Formula	Symmetry	Method	Remark	Magnetic moment [μB/atom]
ordered Mg0.25Zn0.75O	Pm-3m	r2SCANh	-	0.0
Ge5Sb2Te5	P3m1	r2SCAN+D4	-	0.0
PrLuO3	Cmcm	DFT-r2SCAN	4f moments left out	0.0
K2FeH5	C2/m	DFT-r2SCAN	-	0.0